DFT results

When an interstitial O2 molecule in amorphous InGaZnO4 of low density (5.53 g/cm³) (at a site beside a void where it rests at charge 0 as a triplet O2 molecule, with O bonded to no metal, and O bonded to Zn at 2.38 Å) is calculated with r²SCAN (remark: a learned potential made the glass; not checked against measurements, and a related check on crystals missed; one site in one model), the transition level below conduction band (0/-2) is 0.15 eV.
When interstitial O in a non-crystalline In-Ga-Zn mixed oxide (In:Ga:Zn = 2:1:2 by moles of metal) (site whose relaxed q = 0 state is a peroxy group, bonds in Å: first O to Zn 1.95 and In 2.14, second O to In 2.17 and 2.34) is calculated with r²SCAN (remark: a learned potential made the glass; not checked against measurements, and a related check on crystals missed; a single hole may be bound too weakly; one site in one model), the transition level below conduction band (0/-1) is 0.18 eV, the transition level below conduction band (-1/-2) is 0.73 eV, the transition level above valence band (0/-1) is 1.12 eV and the transition level above valence band (-1/-2) is 0.57 eV.
When N occupying the oxygen site in amorphous 3:1:1 In-Ga-Zn oxide (O site originally coordinated by three Zn (1.96, 2.06, 2.14 Å) and one In (2.08 Å)) is calculated with DD-PBE0 (remark: a learned potential made the glass; not checked against measurements, and a related check on crystals missed; a single hole may be bound too weakly; one site in one model), the transition level below conduction band (+1/0) is 0.84 eV, the transition level below conduction band (0/-1) is 0.42 eV, the transition level above valence band (+1/0) is 2.34 eV and the transition level above valence band (0/-1) is 2.76 eV.
When amorphous gallium zinc oxide (Ga:Zn = 1:1 in atomic ratio) with interstitial oxygen (at a site where it rests at charge 0 as a peroxide ion, with O bonded to Ga at 1.98 Å, Zn at 2.15 Å, and O bonded to Ga at 1.92 Å, Zn at 1.98 Å, Zn at 2.15 Å) is calculated with HSE06 (remark: a learned potential made the glass; not checked against measurements, and a related check on crystals missed; a single hole may be bound too weakly; one site in one model), the transition level below conduction band (0/-1) is 0.81 eV, the transition level below conduction band (-1/-2) is 1.82 eV, the transition level above valence band (0/-1) is 2.16 eV and the transition level above valence band (-1/-2) is 1.14 eV.
We ran DD-PBE0 on amorphous indium gallium oxide (In:Ga = 1:5 in atomic ratio) with interstitial oxygen (peroxide dumbbell when relaxed at charge 0, O–Ga 1.88 Å and O–In 2.13 Å at one end, O–Ga 1.96/1.98 Å at the other) (remark: a learned potential made the glass; not checked against measurements, and a related check on crystals missed; one site in one model) and found that its transition level below conduction band (0/-2) is 1.79 eV and its transition level above valence band (0/-2) is 2.59 eV.
When F occupying the oxygen site in amorphous 1:4:1 In-Ga-Zn oxide (O site, originally CN = 3 with r(O–Ga) = 1.90, 1.90, 1.92 Å) is calculated with r²SCAN (remark: a learned potential made the glass; not checked against measurements; one site in one model; may include the glass's own relaxation; includes a lasting rearrangement of the glass), the transition level below conduction band (+1/-1) is -0.30 eV.
We ran r²SCAN on interstitial H in amorphous In-Zn oxide (In:Zn = 2:1) (168-atom sample no. 8) (remark: a learned potential made the glass; not checked against measurements; the RPA puts such levels lower in energy; corrected for the glass's own relaxation; the trap may ionise in a larger cell) and found that its transition level below conduction band (+1/-1, between each charge's most stable site) is -1.14 eV.
When interstitial O in a non-crystalline In-Ga-Zn mixed oxide (In:Ga:Zn = 1:3:6 by moles of metal) (at a site where it rests at charge 0 as a peroxide ion, with O bonded to Ga at 1.94 Å, Ga at 1.97 Å, Zn at 2.35 Å, and O bonded to Zn at 2.06 Å, Zn at 2.32 Å, Zn at 2.49 Å) is calculated with r²SCAN (remark: a learned potential made the glass; not checked against measurements, and a related check on crystals missed; the RPA puts such levels lower in energy; one site in one model; the holes would rather be in the valence band), the transition level below conduction band (0/-2) is 1.22 eV.
When a substitutional nitrogen impurity (N_O) in an amorphous oxide of Ga and Zn in the atomic ratio 5:1 (on a host O site, original nearest neighbours Ga (1.80 Å), Ga (1.83 Å) and Zn (2.03 Å)) is calculated with HSE06 (relaxed in HSE06) (remark: a learned potential made the glass; not checked against measurements, and a related check on crystals missed; the RPA puts such levels lower in energy; one site in one model), the transition level below conduction band (+1/-1) is 1.48 eV.
We ran HISS on a substitutional nitrogen impurity (N_O) in an amorphous oxide of Ga and Zn in the atomic ratio 1:2 (threefold O site in the pristine host, with Ga at 1.82 Å and Zn at 1.92 and 1.99 Å) (remark: a learned potential made the glass; not checked against measurements, and a related check on crystals missed; one site in one model) and found that its transition level below conduction band (+1/-1) is 1.67 eV and its transition level above valence band (+1/-1) is 1.99 eV.
When a substitutional fluorine impurity (F_O) in an amorphous oxide of In and Ga in the atomic ratio 2:1 (averaged over sites) is calculated with DD-PBE0 (remark: a learned potential made the glass; not checked against measurements; some of its traps are shallow in r2SCAN, and may ionise in a larger cell), the transition level below conduction band (+1/-1) is -0.82 eV.
We ran r²SCAN on self-trapped holes (a peroxide at charge +2) in amorphous In-Ga-Zn oxide (In:Ga:Zn = 5:1:3) (on atoms within a few Å of an O site at the top of the valence band, originally bonded to Zn at 1.89 Å, In at 2.07 Å, In at 2.24 Å, In at 2.24 Å) (remark: a learned potential made the glass; not checked against measurements, and a related check on crystals missed; a single hole may be bound too weakly; one site in one model; the holes would rather be in the valence band) and found that its transition level below conduction band (+2/+1) is 1.44 eV, its transition level below conduction band (+1/0) is 0.89 eV, its transition level above valence band (+2/+1) is -0.58 eV and its transition level above valence band (+1/0) is -0.03 eV.